Simulation summary

Task: estimate the rev-vdW-DF2 result for niobium cluster (n = 5) on a bare monoclinic-phase HfO₂(1̄11) substrate (unreacted with the surface) (remark: the same calculation in r2SCAN+rVV10 missed its lab check).
Answer: energy of the heaped or upright form less the flat-lying form -0.57 eV

Task: estimate the r2SCAN meta-GGA result for a Ga atom (bonded to 4 O; 3.12 Å from the defect) at an O vacancy (charge +2; the missing O was bonded to 4 Ga; nearest metals Ga at 2.2 Å, Ga at 2.3 Å, Ga at 3.1 Å, Ga at 3.1 Å and Ga at 3.1 Å) in amorphous indium-gallium oxide (1:5 In:Ga) (remark: such values missed their lab check; a learned potential made the glass; includes a lasting rearrangement of the glass).
Answer: quadrupole coupling C_Q of ⁷¹Ga 21.7 MHz and field-gradient asymmetry η 0.89

Q: What does HSE06 (relaxed in HSE06) + transition-state theory with r2SCAN prefactors give for a single O₂ molecule in an interstitial position in amorphous 1:2 Ga-Zn oxide (mean over sites beside voids) (remark: a learned potential made the glass; not checked against measurements; it may sooner change its charge at most sites; a lower hop is often missed; one hop doesn't show how mobile it is)?
A: The log10 of the lowest-barrier hop's rate per second (charge 0, O2 moves to another place, at 100 °C) is -8.7, the log10 of the lowest-barrier hop's rate per second (charge 0, O2 moves to another place, at 250 °C) is -2.8 and the log10 of the lowest-barrier hop's rate per second (charge 0, O2 moves to another place, at 400 °C) is 0.4.

Q: What does LAK on r2SCAN geometries give for an O atom (bonded to 3 In; 3.15 Å from the defect) at an O vacancy holding two H (charge +2; as one H on metal and a hydroxyl; the missing O was bonded to 1 In and 2 Ga; nearest metals Ga at 2.0 Å, Ga at 2.1 Å, In at 2.4 Å, In at 3.0 Å and Ga at 3.7 Å) in amorphous In-Ga oxide (In:Ga = 2:1) (remark: such values missed their lab check; a learned potential made the glass)?
A: The quadrupole coupling C_Q of ¹⁷O is 5.14 MHz.

Q: What does RPBE ΔSCF on r2SCAN+rVV10 geometries give for a surface Ti atom (bonded to 5 Si, and to 2 C of the adsorbate; level with the adsorbate-free surface's top heavy atom) beside intact adsorbed Mo(CO)6 on TiSi₂(001) (Strukturbericht C54, clean surface) (coverage 0.64 per nm²) (remark: its lab check passed, but had no case like this; the thin slab distorts; the surface is metastable, as it has a lower form; at best metastable, as a reacted form is lower)?
A: The core-level Ti 2p3/2 binding-energy shift (relative to the substrate's own line) is 0.66 eV.

Q: What does HISS give for V_O with added N near the a-HfO₂/a-InGa₃Zn₂O₈ interface (0.2 Å into the amorphous HfO2 from interface 1) (remark: one site in one model; the glass itself may hold the carrier; includes a wider rearrangement of the stack; the same calculation in HSE06 missed its lab check)?
A: The transition level above valence band of amorphous InGa3Zn2O8 (+4/+3) is 3.06 eV.

Q: What does PBEsol on HSE06 geometries give for the calcium–nitrogen complex (Ca_{Y}–N_{O}) in cubic Y₂O₃ (charge +1, spin 1/2, on the Y site with 6 O at a mean 2.28 Å, about C1 symmetry, nucleus: N with 1 O at 1.39 Å, 1 Ca at 2.36 Å and 2 Y at 2.45 to 2.61 Å, part of the defect and with the most spin)?
A: The isotropic ¹⁴N hyperfine coupling a is 14.5 MHz, the axial ¹⁴N hyperfine coupling b (A∥ = a + 2b) is 31.1 MHz, the quadrupole coupling eQVzz/h of ¹⁴N is -6.94 MHz and the net spin on the atom (in its Voronoi cell) is 0.651 electrons.

Task: estimate the HSE06 (relaxed in HSE06) result for Cl interstitial in amorphous Ga-Zn-O (Ga:Zn = 2:1) (at a site where it rests at charge -1 as a chloride ion, with Cl bonded to Zn at 2.28 Å, Zn at 2.71 Å, Zn at 2.82 Å, Fermi level at the conduction band minimum, against ½Cl2) (remark: a learned potential made the glass; not checked against measurements; one site in one model).
Answer: formation energy (charge -1) -1.38 eV

Q: What does r2SCAN meta-GGA give for an O vacancy near the interface of HfO₂/SiO₂ on Si(110) (0.2 Å into the amorphous SiO2 from interface 1, the upper (110) face of Si against SiO2, at a site bonded to 2 Si) (remark: one site in one model; not converged with the cell's size; the same calculation in HSE06 missed its lab check)?
A: The effective correlation energy U (charge +1) is -2.69 eV and the effective correlation energy U (charge -1) is -1.59 eV.

Task: estimate the TASK on r2SCAN geometries result for ZnSe (F-43m) with Cl on 6.25% of the Se sites (1.4×10²¹ cm⁻³) (periodic array of neutral dopants, at the undoped r2SCAN lattice, no spin-orbit coupling) (remark: the same calculation in HSE06 missed its lab check; the sampled k-points may miss some valleys).
Answer: Fermi level above the valence band edge 3.951 eV, rise of the absorption edge 1.276 eV, optical effective mass of the electrons 0.441 m_e and unscreened plasma energy 2.07 eV

Q: What does rev-vdW-DF2 give for the elementary step CCO* → CO* + C* over Mo(321) in the presence of 18.9 preadsorbed O* per nm² (1.11 nm² cell) (remark: this method missed its lab check on clean surfaces' barriers; the surface itself rearranges; the layer rearranges into a lower form than its reference; an adsorbed state may be short-lived; the layer has a lower arrangement that the search missed; counts from the reactant's rearranged layer; may include a further rebuilding of the surface)?
A: The activation barrier from the adsorbed reactant is 1.70 eV.

Q: What does rev-vdW-DF2//r2SCAN+rVV10 give for the ligand transfer F* + HBr → Br* + HF, which hands Br to a top Hf atom (originally bonded to 6 F) on HfF₄ (100) (1.52 nm² cell) (remark: r2SCAN+rVV10 missed its lab check on barriers; a lower path may exist)?
A: The activation barrier (from the adsorbed state) is 0.54 eV, the transition-state energy (relative to the separated reactants) is 0.03 eV and the reverse barrier (from the adsorbed products) is 0.13 eV.